First-principles data

- Cs2HOCl, (010) film, about 9 Å thick (on the ordered crystal's own axes), with Tl for the outermost Cs: DFT-LDA EA 1.42 eV
- monoclinic AgCa₅ (C2/m), V_Ca× defect (10-fold site), 36-atom host supercell, Ag-rich regime: DFT (r2SCAN) formation enthalpy 1.03 eV
- HfZrSn (P4/nmm), (100) surface, 6.1 Å film: PET-MAD-S 1.6 (machine-learned potential) E_surf 1.89 J/m²
- tetragonal AgAuPdY(1 0 0) surface (I4̄m2), d_slab = 8.3 Å: DFT (PBEsol) E_surf 1.34 J/m²
- monoclinic Si₅C₇ (Pm): hybrid DFT (HSE06) calculated max. energy gap near E_F 1.440 eV, calculated E_gap (HOMO-LUMO) 1.440 eV
- B1 indium mononitride, Fᵢ× defect, supercell of 32 atoms: DFT (r2SCAN) max. displacement of host atoms 1.718 angstrom
- orthorhombic In₂PdLa(0 0 1) surface (Cmcm), d_slab = 11.2 Å: hybrid DFT (HSE06) (remark: doubtful: it includes the strain energy of another functional's geometry) E_surf 1.10 J/m²
- Ti3WZn2 (P4/mmm), Ga substituting for Zn, 1 in 8: DFT (PBEsol) substitution energy E_sub -0.79 eV
- tetragonal CuBaSi(1 0 0) surface (P4/nmm), d_slab = 8.3 Å: HSE12+SOC (remark: doubtful) near-Fermi-level density of states (DOS, window half-width ≈ 0.2 eV) 0.271 states/eV per atom
- Ag5Sn (C2/m): mTASK 589 nm reflectivity 74.82 %, index of refraction at 589 nm 1.630, extinction coefficient κ (λ = 589 nm) 4.356, index of refraction at 193 nm 1.052, extinction coefficient κ (λ = 193 nm) 1.442
- trigonal InNa₃Cl₆(0001) surface, d_slab = 18.5 Å: HSE12s E_vac − E_VBM 9.40 eV
- orthorhombic AlSiP₃(0 0 1) surface (Pnma), d_slab = 6.1 Å: hybrid DFT (HSE06) calculated lowest direct bandgap 2.106 eV
- triclinic HgSn₂Pb₃Te₆ (P1̄): DFT-LDA near-Fermi-level density of states (DOS, window half-width ≈ 0.4 eV) 0.263 states/eV per atom
- TiCo6Al5 (Cmmm), neutral Co vacancy (next to 6 Al and 2 Ti), 36-atom cell: r2SCAN+rVV10 near-Fermi-level density of states (DOS, window half-width ≈ 0.4 eV) 0.479 states/eV per atom
- CoNiAs (F-43m), (110) surface, 3.8 Å film: DFT (r2SCAN) E_surf 1.48 J/m²
- orthorhombic Ti₂Mg₂CaO₇ (Imm2), La_Ca defect, on 1 of 4 sublattice sites: DFT (PBEsol) (remark: doubtful: the moment doesn't fit the electron count, so bands are partly filled on this k-mesh) calculated max. energy gap near E_F 2.361 eV, calculated E_gap (HOMO-LUMO) 0.000 eV
- tetragonal Ni₄Co(0 0 1) surface (I4/m), d_slab = 6.9 Å: PBEsol+DMFT maximum PM-phase persistent d-shell moment 1.792 μ_B, maximum equal-time d-shell moment 1.925 μ_B
- ferroelectric lithium metatantalate, As_Ta defect, on 1 of 8 sublattice sites: DFT (PBEsol) (remark: doubtful: two programs disagree under PBEsol) substitution energy E_sub 6.32 eV
- Pb6Sn2Se7Te (Pm), Sb substituting for Se (site 4 of 7), 1 in 14: DFT (PBEsol) (remark: doubtful) substitution energy E_sub 1.45 eV
- rhombohedral Zn₂Pt₃Ti₂(0001) surface (R3̄m), d_slab = 6.6 Å: DFT-LDA near-Fermi-level density of states (DOS, window half-width ≈ 0.2 eV) 0.633 states/eV per atom
- hexagonal CuNiMo(112̄0) surface (P6̄m2), d_slab = 6.1 Å: DFT (r2SCAN) E_surf 2.70 J/m²
- rhombohedral Ag₂Au₂Mg₃(0001) surface (R3̄m), d_slab = 13.4 Å: hybrid DFT (HSE06) (remark: doubtful) near-Fermi-level density of states (DOS, window half-width ≈ 0.2 eV) 0.237 states/eV per atom
- Co4AgSe8 (F-43m), (001) surface, 10.0 Å film: DFT (r2SCAN) calculated VBM–CBM gap 0.00 eV
- Cu₄Pt, slab cut parallel to the (001) plane, thickness of about 7 Å, with substitution of the outermost Cu by Fe: HSEsol calculated VBM–CBM gap 0.00 eV